Computed values

Cs4CrTe4 (I-42m), (110) surface, 5.3 Å film | r2SCAN | E<sub>vac</sub> − E<sub>CBM</sub> 3.01 eV
NpSb2 (Cmce) | r2SCAN | computed E<sub>gap</sub> 0.00 eV